r2SCAN meta-GGA run on N-doped Si (Fd-3m, 9.2×10²⁰ cm⁻³, 1.85 at.% substitutional N), neutral dopant in a 3m configuration, repeated periodically, cell clamped at the dopant-free r2SCAN lattice, SO coupling ignored (remark: not checked against measurements; another form is close in energy, and other methods may prefer it) finished: shift of the valence band edge on doping (aligned at the host's cores) = -0.037 eV, spectral weight kept by the valence band edge = 79 %, share of the valence band edge on N = 2.4 %, spin splitting of the valence band edge (minority minus majority) = -0.007 eV, shift of the conduction band edge on doping (aligned at the host's cores) = 0.005 eV, spectral weight kept by the conduction band edge = 73 %
HSE06 on r2SCAN geometries run on 4H-SiC (P63mc) with Bi on 2.78% of the Si sites (1.3×10²¹ cm⁻³), periodic array of neutral dopants, site beside 4 C (quasi-cubic), at the undoped r2SCAN lattice, site symmetry 3m, no spin-orbit coupling (remark: not checked against measurements; another form is close in energy, and other methods may prefer it; its carriers are neither clearly free nor bound) finished: shift of the valence band edge on doping (aligned at the host's cores) = -0.023 eV, spectral weight kept by the valence band edge = 94 %, share of the valence band edge on Bi = 2.0 %, shift of the conduction band edge on doping (aligned at the host's cores) = -0.173 eV, spectral weight kept by the conduction band edge = 90 %, share of the conduction band edge on Bi = 15 %
TASK on r2SCAN geometries run on GaAs (space group F-43m) doped with 3.4×10²⁰ cm⁻³ Si occupying 1.56% of the As sublattice, periodic dopants in charge state q = 0, undoped lattice parameters from r2SCAN, w/o SOC (remark: not checked against measurements) finished: shift of the valence band edge on doping (aligned at the host's cores) = 0.070 eV, spectral weight kept by the valence band edge = 95 %, share of the valence band edge on Si = 2.6 %, shift of the conduction band edge on doping (aligned at the host's cores) = 0.043 eV, spectral weight kept by the conduction band edge = 97 %, share of the conduction band edge on Si = 0.2 %
HSE06 on r2SCAN geometries run on InAs (F-43m) with 6.25% of the In atoms replaced by B (1.1×10²¹ cm⁻³), non-SOC calculation, ordered array of charge-neutral dopants, undoped r2SCAN+rVV10 cell parameters (remark: not checked against measurements) finished: shift of the valence band edge on doping (aligned at the host's cores) = -0.003 eV, spectral weight kept by the valence band edge = 91 %, share of the valence band edge on B = 0.8 %, shift of the conduction band edge on doping (aligned at the host's cores) = -0.198 eV, spectral weight kept by the conduction band edge = 95 %, share of the conduction band edge on B = 3.5 %
TASK on r2SCAN geometries run on InP (space group F-43m) doped with 6.1×10²⁰ cm⁻³ Ge occupying 3.12% of the P sublattice, non-SOC calculation, ordered array of charge-neutral dopants, undoped r2SCAN+rVV10 cell parameters (remark: not checked against measurements) finished: shift of the valence band edge on doping (aligned at the host's cores) = 0.191 eV, spectral weight kept by the valence band edge = 84 %, share of the valence band edge on Ge = 10 %, shift of the conduction band edge on doping (aligned at the host's cores) = 0.063 eV, spectral weight kept by the conduction band edge = 97 %, share of the conduction band edge on Ge = 1.0 %
HSE06 on r2SCAN geometries run on InP (F-43m) with Ge on 6.25% of the P sites (1.2×10²¹ cm⁻³), periodic array of neutral dopants, at the undoped r2SCAN+rVV10 lattice, no spin-orbit coupling (remark: not checked against measurements) finished: shift of the valence band edge on doping (aligned at the host's cores) = 0.293 eV, spectral weight kept by the valence band edge = 85 %, share of the valence band edge on Ge = 13 %, shift of the conduction band edge on doping (aligned at the host's cores) = 0.123 eV, spectral weight kept by the conduction band edge = 97 %, share of the conduction band edge on Ge = 2.6 %
LAK on r2SCAN geometries run on SiGe (F-43m) with Al on 3.12% of the Ge sites (7.3×10²⁰ cm⁻³), ordered alloy, periodic array of neutral dopants, at the undoped r2SCAN lattice, no spin-orbit coupling (remark: not checked against measurements) finished: shift of the valence band edge on doping (aligned at the host's cores) = 0.102 eV, spectral weight kept by the valence band edge = 97 %, share of the valence band edge on Al = 2.2 %, shift of the conduction band edge on doping (aligned at the host's cores) = 0.051 eV, spectral weight kept by the conduction band edge = 99 %, share of the conduction band edge on Al = 0.7 %
TASK on r2SCAN geometries run on GaAs (space group F-43m) doped with 8.1×10²⁰ cm⁻³ Sn occupying 3.7% of the Ga sublattice, periodic dopants in charge state q = 0, undoped lattice parameters from r2SCAN, w/o SOC (remark: not checked against measurements) finished: shift of the valence band edge on doping (aligned at the host's cores) = -0.037 eV, spectral weight kept by the valence band edge = 100 %, share of the valence band edge on Sn = 1.1 %, shift of the conduction band edge on doping (aligned at the host's cores) = -0.130 eV, spectral weight kept by the conduction band edge = 80 %, share of the conduction band edge on Sn = 9.6 %
LAK on r2SCAN geometries run on ZnO (P63mc) with B on 2.78% of the Zn sites (1.2×10²¹ cm⁻³), periodic array of neutral dopants, at the undoped r2SCAN lattice, no spin-orbit coupling (remark: not checked against measurements) finished: shift of the valence band edge on doping (aligned at the host's cores) = -0.042 eV, spectral weight kept by the valence band edge = 85 %, share of the valence band edge on B = 0.0 %, shift of the conduction band edge on doping (aligned at the host's cores) = -0.092 eV, spectral weight kept by the conduction band edge = 97 %, share of the conduction band edge on B = 0.8 %
r2SCAN on r2SCAN+rVV10 geometries run on 2H-MoSe2 (P63/mmc) with a substitutional As_Se density of 3.2×10²⁰ cm⁻³ (1% of the Se sublattice), periodically doped bulk layered solid, neutral dopants, cell held at the pristine r2SCAN+rVV10 size and shape, no spin-orbit interaction (remark: not checked against measurements) finished: shift of the valence band edge on doping (aligned at the host's cores) = 0.041 eV, spectral weight kept by the valence band edge = 96 %, share of the valence band edge on As = 1.7 %, shift of the conduction band edge on doping (aligned at the host's cores) = 0.014 eV, spectral weight kept by the conduction band edge = 99 %, share of the conduction band edge on As = 0.1 %
TASK on r2SCAN geometries run on Si (Fd-3m) with Al on 1.56% of the Si sites (7.7×10²⁰ cm⁻³), periodic array of neutral dopants, at the undoped r2SCAN lattice, no spin-orbit coupling (remark: not checked against measurements) finished: shift of the valence band edge on doping (aligned at the host's cores) = 0.131 eV, spectral weight kept by the valence band edge = 94 %, share of the valence band edge on Al = 3.0 %, shift of the conduction band edge on doping (aligned at the host's cores) = 0.059 eV, spectral weight kept by the conduction band edge = 99 %, share of the conduction band edge on Al = 0.9 %
LAK on r2SCAN geometries run on SiC (polytype 4H, P63mc) with 3.8×10²⁰ cm⁻³ of As impurities at 0.781% occupancy of the Si sublattice, neutral dopant in a periodic supercell, quasi-cubic site with 4 C neighbors, undoped r2SCAN lattice parameters, 3m site symmetry, without SOC (remark: not checked against measurements; another form is close in energy, and other methods may prefer it) finished: shift of the valence band edge on doping (aligned at the host's cores) = -0.013 eV, spectral weight kept by the valence band edge = 100 %, share of the valence band edge on As = 0.1 %, shift of the conduction band edge on doping (aligned at the host's cores) = -0.041 eV, spectral weight kept by the conduction band edge = 94 %, share of the conduction band edge on As = 2.0 %